Calculated properties

harmonic transition-state theory on RPBE//rev-vdW-DF2 predicts that SiH3Cl(ads) → SiH2Cl(ads) + H(ads) on Si-terminated tetragonal MoSi2(112), N(CH3)2-precovered at 4.0 nm⁻² (A = 1.24 nm²) (remark: the reactant is unbound in this method, so this means little) has a lg(k_fwd/s⁻¹) at 200 °C of -2.4, a lg(k_fwd/s⁻¹) at 300 °C of 0.0 and a lg(k_fwd/s⁻¹) at 400 °C of 1.6.
harmonic transition-state theory on RPBE//rev-vdW-DF2 predicts that SiH2I2(ads) → SiH2I(ads) + I(ads) on Si-terminated IrSi(011), axes b < a < c, at an Ir precoverage of 19.1 nm⁻² (A = 1.57 nm²) (remark: it may split as it lands; the surface itself rearranges; the saddle is mainly another motion than the bond's breaking) has a lg(k_fwd/s⁻¹) at 200 °C of 9.1, a lg(k_fwd/s⁻¹) at 300 °C of 9.7 and a lg(k_fwd/s⁻¹) at 400 °C of 10.1.
harmonic transition-state theory on optB88-vdW//rev-vdW-DF2 predicts that H loss from adsorbed SiH2Cl2 to give SiHCl2* and H* on the Co/Si termination of CoSi(100) after preadsorption of 4.3 PF3/nm² (A = 1.17 nm²) (remark: the same calculation in rev-vdW-DF2 missed its lab check on clean surfaces' barriers) has a lg(k_fwd/s⁻¹) at 200 °C of 11.6, a lg(k_fwd/s⁻¹) at 300 °C of 11.8, a lg(k_fwd/s⁻¹) at 400 °C of 12.0, a log₁₀(k_−1/s⁻¹), reverse step, per site with θ = 1 for each reacting adsorbate, T = 300 °C of 10.1 and a base-10 logarithm of the reaction probability per incident gas molecule at 300 °C, if not blocked by the layer of 0.0.
harmonic transition-state theory on r²SCAN+rVV10//rev-vdW-DF2 gives the reaction H2* → 2 H* on Ru/Si-terminated CsCl-type RuSi(110) precovered with 14.4 Si per nm² (A = 0.97 nm²) (remark: the same calculation in rev-vdW-DF2 missed its lab check on clean surfaces' barriers) a lg(k_fwd/s⁻¹) at 200 °C of 1.7, a lg(k_fwd/s⁻¹) at 300 °C of 3.1, a lg(k_fwd/s⁻¹) at 400 °C of 4.1 and a log₁₀ of the surface reaction probability per collision from the gas phase at 300 °C of -8.6.
harmonic transition-state theory on optB88-vdW//rev-vdW-DF2 gives the reaction Ir(MeCp)(cod)* + O* → Ir(cyclo[CCH2CH2CHCHCH2CH2CH])(MeCp)* + OH* on Ir(111) precovered with 7.4 O per nm² (1.61 nm² cell, cod: 1,5-cyclooctadiene) (remark: the same calculation in rev-vdW-DF2 missed its lab check on clean surfaces' barriers; includes a transfer of charge that depends on the cell, and is probably overstated; may be too fast, as any rise to the separated fragments isn't counted) a log10 k_fwd (s⁻¹ per site, unit coverages) at 200 °C of 1.1, a log10 k_fwd (s⁻¹ per site, unit coverages) at 300 °C of 3.3 and a log10 k_fwd (s⁻¹ per site, unit coverages) at 400 °C of 4.8.
harmonic transition-state theory on r²SCAN+rVV10//rev-vdW-DF2 gives the reaction ZrI4* + AlH3* → AlH3I* + ZrI3* on Al-terminated D023-ZrAl3(110) (remark: the same calculation in rev-vdW-DF2 missed its lab check on barriers) a log10 k_fwd (s⁻¹ per site, unit coverages) at 200 °C of 3.2, a log10 k_fwd (s⁻¹ per site, unit coverages) at 300 °C of 4.8, a log10 k_fwd (s⁻¹ per site, unit coverages) at 400 °C of 5.9 and a log₁₀(k_−1/s⁻¹), reverse step, per site with θ = 1 for each reacting adsorbate, T = 300 °C of 8.3.
harmonic transition-state theory on rev-vdW-DF2 gives the reaction Ru(cymene)(chd)* → Ru(cyclo[C(CH(CH2)(CH3))CHCHC(CH3)CHCH])(chd)* + H* on Ru(10-15) precovered with 0.6 cymene per nm² (1.69 nm² cell, chd: 1,3-cyclohexadiene, cymene: p-cymene) (remark: this method missed its lab check on clean surfaces' barriers; an adsorbate's ring lies on the surface, and has nearly left its metal; it may split as it lands; the search may have missed a lower arrangement of the layer; may be too fast, as any rise to the separated fragments isn't counted) a lg(k_fwd/s⁻¹) at 200 °C of 7.1, a lg(k_fwd/s⁻¹) at 300 °C of 8.1 and a lg(k_fwd/s⁻¹) at 400 °C of 8.8.
harmonic transition-state theory on r²SCAN+rVV10//rev-vdW-DF2 gives the reaction Ni(dmap)2* → Ni(dmap)* + dmap* on Ni/Si-terminated NiSi(111) precovered with 7.8 Ni per nm² (1.54 nm² cell, dmap: 1-dimethylamino-2-propoxide) (remark: the same calculation in rev-vdW-DF2 missed its lab check on clean surfaces' barriers; the barrier may be too high, as the path starts above the reactants' lowest state; DFT didn't follow the whole path; may be too fast, as any rise to the separated fragments isn't counted) a lg(k_fwd/s⁻¹) at 200 °C of 10.1, a lg(k_fwd/s⁻¹) at 300 °C of 10.6, a lg(k_fwd/s⁻¹) at 400 °C of 10.9 and a log₁₀ of the surface reaction probability per collision from the gas phase at 300 °C of 0.0.
harmonic transition-state theory on rev-vdW-DF2 predicts that the reaction W(cyclo[CCHCHCHCHCH])* → W* + cyclo[CCHCHCHCHCH]* on Si-terminated tetragonal WSi2(112) precovered with 14.5 Si per nm² (1.24 nm² cell) (remark: this method missed its lab check on clean surfaces' barriers; the surface itself rearranges; the layer rearranges into a higher form than its reference, and a lower one may exist; the search may have missed a lower arrangement of the layer) has a lg(k_fwd/s⁻¹) at 200 °C of 3.6, a lg(k_fwd/s⁻¹) at 300 °C of 5.4 and a lg(k_fwd/s⁻¹) at 400 °C of 6.7.
harmonic transition-state theory on r²SCAN+rVV10//rev-vdW-DF2 predicts that the reaction Rh(hfac)(CO)2* + O* → Rh(CF3C(O)CC(CF3)O)(CO)2* + OH* on Rh(111) precovered with 7.6 O per nm² (1.57 nm² cell, hfac: hexafluoroacetylacetonate) (remark: the same calculation in rev-vdW-DF2 missed its lab check on clean surfaces' barriers; the layer rearranges into a higher form than its reference, and a lower one may exist; the layer has a lower arrangement that the search missed; the barrier may be too high, as the path starts above the reactants' lowest state; the search may have missed a lower arrangement of the layer; the slab's lower magnetic state isn't used; may be too fast, as any rise to the separated fragments isn't counted) has a log10 k_fwd (s⁻¹ per site, unit coverages) at 200 °C of -12.1, a log10 k_fwd (s⁻¹ per site, unit coverages) at 300 °C of -7.8 and a log10 k_fwd (s⁻¹ per site, unit coverages) at 400 °C of -4.7.
harmonic transition-state theory on rev-vdW-DF2 predicts that the elementary step *AlH(N(CH3)3) → *AlH + *N(CH3)3 on the Al termination of NiAl(100) (remark: this method missed its lab check on barriers; only an estimate, as no saddle converged) has a lg(k_fwd/s⁻¹) at 200 °C of 4.7, a lg(k_fwd/s⁻¹) at 300 °C of 6.2, a lg(k_fwd/s⁻¹) at 400 °C of 7.3 and a log₁₀(k_−1/s⁻¹), reverse step, per site with θ = 1 for each reacting adsorbate, T = 300 °C of 5.6.
harmonic transition-state theory on optB88-vdW//rev-vdW-DF2 gives Al(C2H5)F2* → Al(C2H5)F* + F* on Al/Ru-terminated RuAl(110) (remark: the same calculation in rev-vdW-DF2 missed its lab check on barriers) a lg(k_fwd/s⁻¹) at 200 °C of 7.8, a lg(k_fwd/s⁻¹) at 300 °C of 8.7, a lg(k_fwd/s⁻¹) at 400 °C of 9.4, a log₁₀(k_−1/s⁻¹), reverse step, per site with θ = 1 for each reacting adsorbate, T = 300 °C of 12.4 and a log₁₀ of the surface reaction probability per collision from the gas phase at 300 °C of 0.0.